Calculated properties

DFT (r2SCAN) gives the orthorhombic SrSc₃O₅(130) surface (Cmcm, no. 63) a surface formation energy of 0.9 J/m^2.

DFT (r2SCAN) gives the (411) surface of Ca3Y3Al2 (Im-3m) a surface formation energy of 0.9 J/m^2.

DFT (r2SCAN) predicts that the tetragonal HfHg(001) surface (P4/nmm, no. 129) has a surface formation energy of 0.4 J/m^2.

r²SCAN+rVV10 gives the (11-23) surface of RaTiO3 (P63/mmc) (remark: may be polar) a surface formation energy of 1.5 J/m^2.

DFT (r2SCAN) predicts that the tetragonal ordered Hg₀.₅Zn₀.₅Te(100) surface (I-42d, no. 122) has a surface formation energy of 0.3 J/m^2.

r²SCAN+rVV10 gives the hexagonal PdXe₃₅(10-12) surface (P-6m2, no. 187) (remark: perhaps lowered by a distortion) a surface formation energy of 0.0 J/m^2.

DFT (r2SCAN) predicts that the cubic Ba₃Sc₂W₂O₁₂(210) surface (Pn-3m, no. 224) (remark: perhaps lowered by a distortion) has a surface formation energy of 1.3 J/m^2.

DFT (r2SCAN) gives the tetragonal TiW₂Au(100) surface (P4₂/mmc, no. 131) a surface formation energy of 2.7 J/m^2.

DFT (r2SCAN) gives the tetragonal BaMg₂Al₂N₄(130) surface (P4/m, no. 83) a surface formation energy of 1.3 J/m^2.

r²SCAN+rVV10 predicts that the tetragonal Zr₂As(111) surface (P4/nmm, no. 129) has a surface formation energy of 1.6 J/m^2.

DFT (r2SCAN) predicts that the monoclinic Cs₃Sc₇Zr₃S₁₅(001) surface (Cm, no. 8) (remark: may be polar) has a surface formation energy of 0.3 J/m^2.

DFT (r2SCAN) gives the hexagonal Ti₂AsTe(0001) surface (P-6m2, no. 187) a surface formation energy of 0.9 J/m^2.